* ZrCoNiSi₂ (zirconium cobalt nickel silicide) (I-4m2, no. 119), +1% axial strain in the [001] direction: HSE06 density of states N(E) averaged over approximately EF ± 0.2 eV 0.242 states/eV per atom, electron spin polarization in an energy window around EF 16.25 %, highest spin moment of any atom 1.523 μ_B, ΔE vs. the undeformed cell 0.882 meV/atom, σ_uniaxial (tensile > 0) 2.135 GPa